Computed values

| compound | system | theory | remark | segregation energy from the fifth atomic layer to an adatom's place (negative if favourable) [eV] | adatom-bearing-site surface segregation energy relative to the fifth atomic layer (negative if favorable) [eV] | fifth-to-third atomic layer segregation energy ΔE_seg (negative when energetically favored) [eV] |
|---|---|---|---|---|---|---|
| bare InN(0001)-2×2 surface with In adatoms | neutral Sn atom on In's site, 1.30 nm² cell | RPBE//r2SCAN+rVV10 | r2SCAN+rVV10 missed its lab check; the polar slab has an unscreened field | -0.15 | -0.49 | -0.16 |